Relaxed structures from a DFT study of N2H4 adsorbed on Ir(111) precovered with 1.2 (EtCp) per nm²

They can include metastable forms and reference structures, such as a clean host or a free molecule. Learned potentials proposed many of the starting structures, and made any amorphous part.

A slab (C14H22Ir150N2), relaxed in rev-vdW-DF2 with the first 100 atoms held:
188
Lattice="13.643 0 0 -6.8215 11.8152 0 0 0 30" pbc="T T F"
Ir 1.364 0.788 6
Ir 4.093 0.788 6
Ir 6.821 0.788 6
Ir 9.55 0.788 6
Ir 12.279 0.788 6
Ir 0 3.151 6
Ir 2.729 3.151 6
Ir 5.457 3.151 6
Ir 8.186 3.151 6
Ir 10.914 3.151 6
Ir -1.364 5.514 6
Ir 1.364 5.514 6
Ir 4.093 5.514 6
Ir 6.822 5.514 6
Ir 9.55 5.514 6
Ir -2.729 7.877 6
Ir 0 7.877 6
Ir 2.729 7.877 6
Ir 5.457 7.877 6
Ir 8.186 7.877 6
Ir -4.093 10.24 6
Ir -1.364 10.24 6
Ir 1.364 10.24 6
Ir 4.093 10.24 6
Ir 6.822 10.24 6
Ir 0 0 8.228
Ir 2.729 0 8.228
Ir 5.457 0 8.228
Ir 8.186 0 8.228
Ir 10.914 0 8.228
Ir -1.364 2.363 8.228
Ir 1.364 2.363 8.228
Ir 4.093 2.363 8.228
Ir 6.822 2.363 8.228
Ir 9.55 2.363 8.228
Ir -2.729 4.726 8.228
Ir 0 4.726 8.228
Ir 2.729 4.726 8.228
Ir 5.457 4.726 8.228
Ir 8.186 4.726 8.228
Ir -4.093 7.089 8.228
Ir -1.364 7.089 8.228
Ir 1.364 7.089 8.228
Ir 4.093 7.089 8.228
Ir 6.821 7.089 8.228
Ir -5.457 9.452 8.228
Ir -2.729 9.452 8.228
Ir 0 9.452 8.228
Ir 2.729 9.452 8.228
Ir 5.457 9.452 8.228
Ir 0 1.575 10.456
Ir 2.729 1.575 10.456
Ir 5.457 1.575 10.456
Ir 8.186 1.575 10.456
Ir 10.914 1.575 10.456
Ir -1.364 3.938 10.456
Ir 1.364 3.938 10.456
Ir 4.093 3.938 10.456
Ir 6.822 3.938 10.456
Ir 9.55 3.938 10.456
Ir -2.729 6.301 10.456
Ir 0 6.301 10.456
Ir 2.729 6.301 10.456
Ir 5.457 6.301 10.456
Ir 8.186 6.301 10.456
Ir -4.093 8.665 10.456
Ir -1.364 8.665 10.456
Ir 1.364 8.665 10.456
Ir 4.093 8.665 10.456
Ir 6.821 8.665 10.456
Ir -5.457 11.027 10.456
Ir -2.729 11.027 10.456
Ir 0 11.027 10.456
Ir 2.729 11.027 10.456
Ir 5.457 11.027 10.456
Ir 1.364 0.788 12.684
Ir 4.093 0.788 12.684
Ir 6.821 0.788 12.684
Ir 9.55 0.788 12.684
Ir 12.279 0.788 12.684
Ir 0 3.151 12.684
Ir 2.729 3.151 12.684
Ir 5.457 3.151 12.684
Ir 8.186 3.151 12.684
Ir 10.914 3.151 12.684
Ir -1.364 5.514 12.684
Ir 1.364 5.514 12.684
Ir 4.093 5.514 12.684
Ir 6.822 5.514 12.684
Ir 9.55 5.514 12.684
Ir -2.729 7.877 12.684
Ir 0 7.877 12.684
Ir 2.729 7.877 12.684
Ir 5.457 7.877 12.684
Ir 8.186 7.877 12.684
Ir -4.093 10.24 12.684
Ir -1.364 10.24 12.684
Ir 1.364 10.24 12.684
Ir 4.093 10.24 12.684
Ir 6.822 10.24 12.684
Ir 8.192 0.001 14.919
Ir 9.541 2.349 14.903
Ir 1.369 2.364 14.91
Ir 4.095 2.358 14.898
Ir 6.839 2.356 14.911
Ir 12.277 2.359 14.9
Ir -2.729 4.728 14.892
Ir 0.007 4.723 14.908
Ir 2.722 4.72 14.908
Ir 5.46 4.729 14.89
Ir 8.187 4.724 14.895
Ir -4.091 7.114 14.924
Ir -1.367 7.095 14.887
Ir 1.366 7.092 14.895
Ir 4.099 7.093 14.89
Ir 6.828 7.102 14.905
Ir -2.742 9.449 14.91
Ir -5.453 9.455 14.921
Ir 0.003 9.464 14.906
Ir 2.733 9.477 14.924
Ir 5.465 9.455 14.903
Ir -6.805 11.81 14.914
Ir -4.104 11.804 14.909
Ir -1.359 11.81 14.911
Ir 4.081 11.806 14.913
Ir -0.01 1.588 17.073
Ir 2.742 1.593 17.076
Ir 5.425 1.597 17.059
Ir 10.947 1.6 17.054
Ir -1.377 3.938 17.081
Ir 4.108 3.941 17.076
Ir 6.818 3.959 17.075
Ir 9.556 3.958 17.07
Ir -2.706 6.289 17.075
Ir -0.002 6.313 17.076
Ir 2.737 6.312 17.073
Ir 5.444 6.288 17.084
Ir 8.184 6.264 17.058
Ir -1.355 8.644 17.073
Ir 1.359 8.623 17.063
Ir 4.103 8.647 17.072
Ir -2.707 11.041 17.053
Ir 5.443 11.035 17.053
Ir 8.177 1.604 17.249
Ir 1.365 3.947 17.159
Ir 6.806 8.64 17.153
Ir -0.015 11.006 17.155
Ir -4.076 8.628 17.319
Ir 2.744 10.997 17.32
Ir -5.466 11.055 17.263
C 7.312 8.957 19.197
C 0.498 11.33 19.197
C 9.644 0.056 19.334
C 7.482 1 19.253
C 8.879 1.331 19.3
N 1.315 3.953 19.301
C -4.001 9.482 19.338
C 7.483 10.44 19.259
C -4.759 10.763 19.307
C 8.701 8.389 19.35
C 1.891 10.77 19.351
H -2.778 6.485 19.533
H 4.039 8.842 19.506
H 6.691 1.649 19.633
H 1.04 3.008 19.594
H 0.55 4.584 19.572
H 8.325 6.288 19.61
H 1.513 8.677 19.64
H 6.698 11.091 19.648
H 9.281 2.253 19.724
H 3.239 3.726 19.715
H 2.738 5.263 19.729
H -4.349 11.676 19.739
H 10.641 0.013 19.776
H 6.536 8.516 19.838
H -3.005 9.427 19.779
H -0.275 10.89 19.842
N 2.481 4.326 20.082
C 8.863 7.107 20.134
C 2.063 9.497 20.147
C 3.489 9.058 20.445
C -3.359 6.673 20.457
H 10.278 5.738 21.036
H -2.819 7.436 21.039
H 3.492 8.137 21.047
H 4.051 9.829 20.994
H 8.304 7.26 21.079
H 1.526 9.664 21.103

A slab (C14H22Ir150N2), relaxed in rev-vdW-DF2 with the first 100 atoms held:
188
Lattice="13.643 0 0 -6.8215 11.8152 0 0 0 30" pbc="T T F"
Ir 1.364 0.788 6
Ir 4.093 0.788 6
Ir 6.821 0.788 6
Ir 9.55 0.788 6
Ir 12.279 0.788 6
Ir 0 3.151 6
Ir 2.729 3.151 6
Ir 5.457 3.151 6
Ir 8.186 3.151 6
Ir 10.914 3.151 6
Ir -1.364 5.514 6
Ir 1.364 5.514 6
Ir 4.093 5.514 6
Ir 6.822 5.514 6
Ir 9.55 5.514 6
Ir -2.729 7.877 6
Ir 0 7.877 6
Ir 2.729 7.877 6
Ir 5.457 7.877 6
Ir 8.186 7.877 6
Ir -4.093 10.24 6
Ir -1.364 10.24 6
Ir 1.364 10.24 6
Ir 4.093 10.24 6
Ir 6.822 10.24 6
Ir 0 0 8.228
Ir 2.729 0 8.228
Ir 5.457 0 8.228
Ir 8.186 0 8.228
Ir 10.914 0 8.228
Ir -1.364 2.363 8.228
Ir 1.364 2.363 8.228
Ir 4.093 2.363 8.228
Ir 6.822 2.363 8.228
Ir 9.55 2.363 8.228
Ir -2.729 4.726 8.228
Ir 0 4.726 8.228
Ir 2.729 4.726 8.228
Ir 5.457 4.726 8.228
Ir 8.186 4.726 8.228
Ir -4.093 7.089 8.228
Ir -1.364 7.089 8.228
Ir 1.364 7.089 8.228
Ir 4.093 7.089 8.228
Ir 6.821 7.089 8.228
Ir -5.457 9.452 8.228
Ir -2.729 9.452 8.228
Ir 0 9.452 8.228
Ir 2.729 9.452 8.228
Ir 5.457 9.452 8.228
Ir 0 1.575 10.456
Ir 2.729 1.575 10.456
Ir 5.457 1.575 10.456
Ir 8.186 1.575 10.456
Ir 10.914 1.575 10.456
Ir -1.364 3.938 10.456
Ir 1.364 3.938 10.456
Ir 4.093 3.938 10.456
Ir 6.822 3.938 10.456
Ir 9.55 3.938 10.456
Ir -2.729 6.301 10.456
Ir 0 6.301 10.456
Ir 2.729 6.301 10.456
Ir 5.457 6.301 10.456
Ir 8.186 6.301 10.456
Ir -4.093 8.665 10.456
Ir -1.364 8.665 10.456
Ir 1.364 8.665 10.456
Ir 4.093 8.665 10.456
Ir 6.821 8.665 10.456
Ir -5.457 11.027 10.456
Ir -2.729 11.027 10.456
Ir 0 11.027 10.456
Ir 2.729 11.027 10.456
Ir 5.457 11.027 10.456
Ir 1.364 0.788 12.684
Ir 4.093 0.788 12.684
Ir 6.821 0.788 12.684
Ir 9.55 0.788 12.684
Ir 12.279 0.788 12.684
Ir 0 3.151 12.684
Ir 2.729 3.151 12.684
Ir 5.457 3.151 12.684
Ir 8.186 3.151 12.684
Ir 10.914 3.151 12.684
Ir -1.364 5.514 12.684
Ir 1.364 5.514 12.684
Ir 4.093 5.514 12.684
Ir 6.822 5.514 12.684
Ir 9.55 5.514 12.684
Ir -2.729 7.877 12.684
Ir 0 7.877 12.684
Ir 2.729 7.877 12.684
Ir 5.457 7.877 12.684
Ir 8.186 7.877 12.684
Ir -4.093 10.24 12.684
Ir -1.364 10.24 12.684
Ir 1.364 10.24 12.684
Ir 4.093 10.24 12.684
Ir 6.822 10.24 12.684
Ir 9.537 2.345 14.906
Ir 1.369 2.364 14.91
Ir 4.095 2.358 14.899
Ir 6.84 2.352 14.915
Ir 12.279 2.359 14.899
Ir -2.73 4.727 14.889
Ir 0.008 4.723 14.909
Ir 2.722 4.719 14.912
Ir 5.46 4.727 14.892
Ir 8.186 4.726 14.897
Ir -4.096 7.111 14.914
Ir -1.367 7.093 14.886
Ir 1.366 7.092 14.896
Ir 4.1 7.091 14.89
Ir 6.827 7.108 14.91
Ir -2.74 9.443 14.921
Ir 5.468 9.443 14.919
Ir -5.457 9.45 14.92
Ir 0.004 9.462 14.907
Ir 2.734 9.472 14.923
Ir -6.815 11.805 14.902
Ir -4.096 11.806 14.903
Ir -1.357 11.812 14.908
Ir 1.37 11.813 14.917
Ir 4.081 11.806 14.912
Ir -0.009 1.575 17.074
Ir 2.743 1.578 17.081
Ir 5.426 1.598 17.063
Ir 10.951 1.598 17.053
Ir -1.378 3.938 17.078
Ir 4.107 3.938 17.078
Ir 6.819 3.957 17.077
Ir 9.556 3.962 17.065
Ir -2.704 6.286 17.067
Ir -0.005 6.312 17.078
Ir 2.736 6.311 17.077
Ir 5.434 6.283 17.081
Ir 8.184 6.262 17.051
Ir -1.355 8.642 17.078
Ir 1.363 8.618 17.067
Ir 4.09 8.639 17.076
Ir -2.71 11.043 17.059
Ir -0.021 11.01 17.139
Ir 5.447 11.037 17.052
Ir -5.457 11.061 17.15
Ir 1.364 3.942 17.156
Ir 8.179 1.607 17.285
Ir -4.063 8.649 17.296
Ir 6.801 8.651 17.272
Ir 2.742 11.014 17.278
C -5.467 10.477 19.193
C 0.471 11.279 19.188
C 9.622 0.002 19.322
C 7.463 0.945 19.273
N 1.319 3.922 19.298
C 7.45 8.198 19.317
C -4.279 9.575 19.283
C 6.996 9.56 19.27
C 1.861 10.73 19.273
C 8.86 1.292 19.358
C -4.694 8.197 19.361
H 1.125 2.952 19.577
H 0.505 4.484 19.579
H 6.672 1.586 19.668
H 3.255 3.846 19.71
H 2.628 5.34 19.747
H 2.06 9.734 19.672
H -3.329 9.928 19.69
H 6.036 9.892 19.669
H 10.4 2.709 19.841
H 9.378 6.143 19.825
H 6.876 7.378 19.753
H -0.296 10.817 19.822
H -5.474 11.368 19.834
H 3.796 11.747 19.763
H 8.758 3.349 19.946
H -2.879 7.229 19.959
N 2.451 4.378 20.081
C 9.375 2.461 20.163
C -3.959 7.148 20.162
C 9.351 2.153 21.668
C 9.409 7.306 21.664
H 9.977 1.281 21.91
H 8.337 7.199 21.89
H 8.327 1.939 22.011
H -3.91 8.294 22.025
H 9.73 3.01 22.243
H -3.692 6.54 22.238

A slab (C14H22Ir150N2), relaxed in rev-vdW-DF2 with the first 100 atoms held:
188
Lattice="13.643 0 0 -6.8215 11.8152 0 0 0 30" pbc="T T F"
Ir 1.364 0.788 6
Ir 4.093 0.788 6
Ir 6.821 0.788 6
Ir 9.55 0.788 6
Ir 12.279 0.788 6
Ir 0 3.151 6
Ir 2.729 3.151 6
Ir 5.457 3.151 6
Ir 8.186 3.151 6
Ir 10.914 3.151 6
Ir -1.364 5.514 6
Ir 1.364 5.514 6
Ir 4.093 5.514 6
Ir 6.822 5.514 6
Ir 9.55 5.514 6
Ir -2.729 7.877 6
Ir 0 7.877 6
Ir 2.729 7.877 6
Ir 5.457 7.877 6
Ir 8.186 7.877 6
Ir -4.093 10.24 6
Ir -1.364 10.24 6
Ir 1.364 10.24 6
Ir 4.093 10.24 6
Ir 6.822 10.24 6
Ir 0 0 8.228
Ir 2.729 0 8.228
Ir 5.457 0 8.228
Ir 8.186 0 8.228
Ir 10.914 0 8.228
Ir -1.364 2.363 8.228
Ir 1.364 2.363 8.228
Ir 4.093 2.363 8.228
Ir 6.822 2.363 8.228
Ir 9.55 2.363 8.228
Ir -2.729 4.726 8.228
Ir 0 4.726 8.228
Ir 2.729 4.726 8.228
Ir 5.457 4.726 8.228
Ir 8.186 4.726 8.228
Ir -4.093 7.089 8.228
Ir -1.364 7.089 8.228
Ir 1.364 7.089 8.228
Ir 4.093 7.089 8.228
Ir 6.821 7.089 8.228
Ir -5.457 9.452 8.228
Ir -2.729 9.452 8.228
Ir 0 9.452 8.228
Ir 2.729 9.452 8.228
Ir 5.457 9.452 8.228
Ir 0 1.575 10.456
Ir 2.729 1.575 10.456
Ir 5.457 1.575 10.456
Ir 8.186 1.575 10.456
Ir 10.914 1.575 10.456
Ir -1.364 3.938 10.456
Ir 1.364 3.938 10.456
Ir 4.093 3.938 10.456
Ir 6.822 3.938 10.456
Ir 9.55 3.938 10.456
Ir -2.729 6.301 10.456
Ir 0 6.301 10.456
Ir 2.729 6.301 10.456
Ir 5.457 6.301 10.456
Ir 8.186 6.301 10.456
Ir -4.093 8.665 10.456
Ir -1.364 8.665 10.456
Ir 1.364 8.665 10.456
Ir 4.093 8.665 10.456
Ir 6.821 8.665 10.456
Ir -5.457 11.027 10.456
Ir -2.729 11.027 10.456
Ir 0 11.027 10.456
Ir 2.729 11.027 10.456
Ir 5.457 11.027 10.456
Ir 1.364 0.788 12.684
Ir 4.093 0.788 12.684
Ir 6.821 0.788 12.684
Ir 9.55 0.788 12.684
Ir 12.279 0.788 12.684
Ir 0 3.151 12.684
Ir 2.729 3.151 12.684
Ir 5.457 3.151 12.684
Ir 8.186 3.151 12.684
Ir 10.914 3.151 12.684
Ir -1.364 5.514 12.684
Ir 1.364 5.514 12.684
Ir 4.093 5.514 12.684
Ir 6.822 5.514 12.684
Ir 9.55 5.514 12.684
Ir -2.729 7.877 12.684
Ir 0 7.877 12.684
Ir 2.729 7.877 12.684
Ir 5.457 7.877 12.684
Ir 8.186 7.877 12.684
Ir -4.093 10.24 12.684
Ir -1.364 10.24 12.684
Ir 1.364 10.24 12.684
Ir 4.093 10.24 12.684
Ir 6.822 10.24 12.684
Ir 0.011 0.006 14.902
Ir 2.736 0.004 14.92
Ir 8.191 0.009 14.909
Ir 10.92 0.025 14.923
Ir 1.382 2.361 14.915
Ir 4.083 2.354 14.911
Ir 6.828 2.358 14.912
Ir 9.555 2.364 14.918
Ir 12.266 2.352 14.912
Ir -0.004 4.714 14.892
Ir 2.732 4.736 14.917
Ir 5.461 4.723 14.9
Ir 8.202 4.721 14.91
Ir 10.904 4.711 14.902
Ir -4.091 7.087 14.892
Ir -1.369 7.092 14.888
Ir 1.358 7.087 14.884
Ir 4.087 7.085 14.905
Ir 6.823 7.092 14.891
Ir 2.724 9.45 14.911
Ir -5.448 9.466 14.904
Ir -2.724 9.48 14.92
Ir 0.014 9.45 14.923
Ir 5.466 9.461 14.878
Ir -1.375 11.811 14.91
Ir -0.012 1.585 17.052
Ir 5.482 1.59 17.055
Ir -1.335 3.954 17.051
Ir 1.358 3.958 17.077
Ir 4.103 3.962 17.078
Ir 6.788 3.962 17.058
Ir -2.729 6.324 17.069
Ir -0.042 6.277 17.066
Ir 2.728 6.306 17.132
Ir 5.471 6.309 17.086
Ir 8.178 6.323 17.073
Ir -4.091 8.629 17.057
Ir -1.356 8.648 17.074
Ir 1.37 8.656 17.14
Ir 4.138 8.683 17.06
Ir 6.816 8.658 17.081
Ir 0.008 11.021 17.076
Ir 2.734 11.002 17.066
Ir 5.473 11.012 17.068
Ir 8.171 1.554 17.161
Ir 9.537 3.97 17.248
Ir -5.468 11.007 17.153
Ir 10.932 1.548 17.331
Ir 2.72 1.606 17.26
Ir -2.711 10.992 17.329
C 8.692 1.886 19.201
N 2.467 6.846 19.192
N 1.665 8.1 19.202
C -4.963 11.33 19.197
C 4.187 0.05 19.338
C 2.025 1 19.256
C 3.425 1.328 19.304
C 11.014 2.453 19.333
C 8.84 3.373 19.251
C 10.234 3.72 19.297
C 10.093 1.342 19.355
C -3.571 10.767 19.354
H -1.431 8.87 19.541
H 5.445 11.273 19.539
H 1.236 1.65 19.64
H 8.041 4.016 19.626
H 3.39 7.042 19.604
H 0.751 7.896 19.63
H 3.831 2.246 19.73
H 10.627 4.647 19.716
H 1.97 6.118 19.722
H -3.949 8.672 19.652
H 2.168 8.817 19.743
H 2.928 11.071 19.66
H 5.183 0.003 19.781
H 12.011 2.422 19.773
H -5.737 10.889 19.839
H 7.926 1.443 19.852
C 10.282 0.085 20.174
C -3.411 9.499 20.16
C -1.987 9.067 20.481
C 4.893 11.487 20.475
H 12.261 0.459 21.018
H -1.441 9.84 21.045
H 9.738 0.254 21.125
H -1.992 8.14 21.074
H -3.961 9.67 21.108
H 4.917 10.573 21.088

A slab (C14H22Ir150N2), relaxed in rev-vdW-DF2 with the first 100 atoms held:
188
Lattice="13.643 0 0 -6.8215 11.8152 0 0 0 30" pbc="T T F"
Ir 1.364 0.788 6
Ir 4.093 0.788 6
Ir 6.821 0.788 6
Ir 9.55 0.788 6
Ir 12.279 0.788 6
Ir 0 3.151 6
Ir 2.729 3.151 6
Ir 5.457 3.151 6
Ir 8.186 3.151 6
Ir 10.914 3.151 6
Ir -1.364 5.514 6
Ir 1.364 5.514 6
Ir 4.093 5.514 6
Ir 6.822 5.514 6
Ir 9.55 5.514 6
Ir -2.729 7.877 6
Ir 0 7.877 6
Ir 2.729 7.877 6
Ir 5.457 7.877 6
Ir 8.186 7.877 6
Ir -4.093 10.24 6
Ir -1.364 10.24 6
Ir 1.364 10.24 6
Ir 4.093 10.24 6
Ir 6.822 10.24 6
Ir 0 0 8.228
Ir 2.729 0 8.228
Ir 5.457 0 8.228
Ir 8.186 0 8.228
Ir 10.914 0 8.228
Ir -1.364 2.363 8.228
Ir 1.364 2.363 8.228
Ir 4.093 2.363 8.228
Ir 6.822 2.363 8.228
Ir 9.55 2.363 8.228
Ir -2.729 4.726 8.228
Ir 0 4.726 8.228
Ir 2.729 4.726 8.228
Ir 5.457 4.726 8.228
Ir 8.186 4.726 8.228
Ir -4.093 7.089 8.228
Ir -1.364 7.089 8.228
Ir 1.364 7.089 8.228
Ir 4.093 7.089 8.228
Ir 6.821 7.089 8.228
Ir -5.457 9.452 8.228
Ir -2.729 9.452 8.228
Ir 0 9.452 8.228
Ir 2.729 9.452 8.228
Ir 5.457 9.452 8.228
Ir 0 1.575 10.456
Ir 2.729 1.575 10.456
Ir 5.457 1.575 10.456
Ir 8.186 1.575 10.456
Ir 10.914 1.575 10.456
Ir -1.364 3.938 10.456
Ir 1.364 3.938 10.456
Ir 4.093 3.938 10.456
Ir 6.822 3.938 10.456
Ir 9.55 3.938 10.456
Ir -2.729 6.301 10.456
Ir 0 6.301 10.456
Ir 2.729 6.301 10.456
Ir 5.457 6.301 10.456
Ir 8.186 6.301 10.456
Ir -4.093 8.665 10.456
Ir -1.364 8.665 10.456
Ir 1.364 8.665 10.456
Ir 4.093 8.665 10.456
Ir 6.821 8.665 10.456
Ir -5.457 11.027 10.456
Ir -2.729 11.027 10.456
Ir 0 11.027 10.456
Ir 2.729 11.027 10.456
Ir 5.457 11.027 10.456
Ir 1.364 0.788 12.684
Ir 4.093 0.788 12.684
Ir 6.821 0.788 12.684
Ir 9.55 0.788 12.684
Ir 12.279 0.788 12.684
Ir 0 3.151 12.684
Ir 2.729 3.151 12.684
Ir 5.457 3.151 12.684
Ir 8.186 3.151 12.684
Ir 10.914 3.151 12.684
Ir -1.364 5.514 12.684
Ir 1.364 5.514 12.684
Ir 4.093 5.514 12.684
Ir 6.822 5.514 12.684
Ir 9.55 5.514 12.684
Ir -2.729 7.877 12.684
Ir 0 7.877 12.684
Ir 2.729 7.877 12.684
Ir 5.457 7.877 12.684
Ir 8.186 7.877 12.684
Ir -4.093 10.24 12.684
Ir -1.364 10.24 12.684
Ir 1.364 10.24 12.684
Ir 4.093 10.24 12.684
Ir 6.822 10.24 12.684
Ir 10.921 0.002 14.919
Ir 1.359 2.366 14.918
Ir 4.094 2.357 14.888
Ir 6.827 2.356 14.897
Ir 9.568 2.357 14.91
Ir 12.272 2.35 14.906
Ir -2.726 4.725 14.891
Ir 0.004 4.721 14.916
Ir 2.719 4.72 14.908
Ir 5.46 4.728 14.885
Ir 8.19 4.727 14.894
Ir -4.086 7.102 14.906
Ir -1.364 7.112 14.921
Ir 1.363 7.092 14.89
Ir 4.095 7.095 14.891
Ir 6.826 7.096 14.895
Ir -0.014 9.448 14.91
Ir -5.45 9.456 14.904
Ir -2.725 9.454 14.92
Ir 2.731 9.463 14.906
Ir 5.462 9.479 14.925
Ir -4.082 11.811 14.914
Ir -1.374 11.803 14.91
Ir 1.369 11.81 14.911
Ir 6.811 11.807 14.909
Ir 0.023 1.583 17.054
Ir 2.743 1.592 17.072
Ir 5.458 1.608 17.075
Ir 8.151 1.597 17.057
Ir 4.115 3.938 17.073
Ir 6.818 3.947 17.08
Ir -1.377 3.955 17.072
Ir 9.544 3.958 17.076
Ir -2.731 6.264 17.059
Ir 0.016 6.306 17.073
Ir 2.74 6.315 17.074
Ir 5.458 6.289 17.075
Ir 8.172 6.29 17.084
Ir 1.373 8.643 17.075
Ir 4.092 8.624 17.062
Ir 6.828 8.644 17.072
Ir -5.473 11.037 17.053
Ir 0.022 11.042 17.053
Ir 1.372 3.946 17.169
Ir -4.108 8.64 17.156
Ir 2.71 11.004 17.151
Ir 10.902 1.605 17.256
Ir -1.348 8.632 17.328
Ir 5.471 10.995 17.326
Ir -2.738 11.057 17.258
C -3.605 8.967 19.198
C 3.211 11.313 19.195
C 12.354 0.051 19.342
C 10.184 0.983 19.254
C 11.579 1.322 19.308
N 1.363 3.907 19.309
C -1.278 9.504 19.34
C -3.439 10.452 19.255
C -2.04 10.782 19.305
C -2.214 8.406 19.356
C 4.606 10.76 19.352
H 6.765 8.85 19.5
H 9.388 1.627 19.631
H 1.343 2.916 19.578
H 0.475 4.324 19.615
H -2.566 6.303 19.633
H -0.029 6.586 19.574
H 4.239 8.663 19.633
H -4.228 11.102 19.639
H 11.964 2.243 19.749
H 3.289 4.108 19.731
H 2.468 5.501 19.718
H -1.638 11.701 19.733
H 13.347 0.008 19.791
H -4.38 8.527 19.84
H -0.282 9.456 19.784
H 2.437 10.867 19.835
N 2.417 4.536 20.086
C 4.783 9.485 20.143
C -2.049 7.135 20.156
C 6.211 9.052 20.439
C -0.623 6.733 20.499
H 6.219 8.123 21.027
H 6.766 9.821 20.999
H -0.615 5.797 21.08
H -2.62 7.289 21.094
H -0.109 7.499 21.099
H 4.244 9.645 21.099
